Calculated properties

MgV2O5 in Cmcm, start: r²SCAN by G0W0@r²SCAN → band gap by G0W0 from r2SCAN 3.55 eV, least direct gap within one spin by G0W0 from r2SCAN 3.57 eV, splitting of the conduction edge between the spins by G0W0 from r2SCAN 0.00 eV, splitting of the valence edge between the spins by G0W0 from r2SCAN 0.00 eV
DyCoSn in Pnma by DFT-PBEsol (remark: 4f moments left out; the magnetic order is undecided) → largest atomic moment 0.35 μB, magnetisation 0.00 T, size of the spin polarisation at Fermi level 0.00 %, lead of parallel spins over the best other order -2 meV per magnetic atom
In2BiTe in I41/amd by r²SCAN+rVV10 → shear modulus 26 GPa, Young's modulus 67 GPa
MgCd2Se3 in Imm2 by DFT-r2SCAN → electronic permittivity by r2SCAN 5.54
Sb2TeS6 in C2/m by r²SCAN+D4 → formation energy -0.06 eV/atom
Li3GdI3Br3 in Cm by r²SCAN+U ΔSCF, scaled to measurement → estimated energy of Ce³⁺'s lowest 4f-5d absorption 3.22 eV
Cu3Au-type Pd3Sn, (221) slab by DFT-PBEsol → work function 4.63 eV
Cd3BeO4 in Pmn21 by DFT-HSE06 → formation energy -1.42 eV/atom
SrPdSi in P213, (210) slab by DFT-r2SCAN → work function 3.54 eV
ZrSnO4 in C2/c by r²SCAN+rVV10 → formation energy -2.82 eV/atom
Sc3Pt4Al7 in C2/m, neutral Al vacancy (V_Al), μ_Al at the Al-rich limit by DFT-r2SCAN → formation energy 1.97 eV
Co4InGe6 in I-42m by DFT-r2SCAN → bulk modulus 139 GPa
ZnInAsSe in R3m by DFT-r2SCAN → density 5.37 g/cm³, energy above competing phases 48 meV/atom, cohesive energy 2.89 eV/atom
Pd13Al2 in C2/m by DFT-r2SCAN → energy above competing phases 15 meV/atom, states at Fermi level 1.02 per eV per atom
Ca13Hg2 in P-1 by DFT-r2SCAN → volume 39.0 Å³/atom
Nb3AlC in Cmcm, dilute Co impurity by DFT-r2SCAN → heat of solution of Co 0.54 eV, heat of solution of Co at saturation 1.32 eV, change of volume by one atom of Co -3.6 Å³